Calculated properties

Q: What does r2SCAN give for lead scandium antimonate (Pb2ScSbO6) [R3]?
A: The magnetization M is 0.00 Bohr magnetons per atom.

Task: estimate the r2SCAN with independent particles and r2SCANh's gap result for Bi2Ti2O7 [P31] (gap: own, wavelength: 589, thickness: 500).
Answer: spread in the absorption edge across light polarizations 0.00 eV, absorption coefficient at 589 nm 0.00 per μm, photovoltaic efficiency limit for an absorber thickness of 500 nm 0.4 %, IPA optical dielectric constant 5.95 and Abbe number 15.3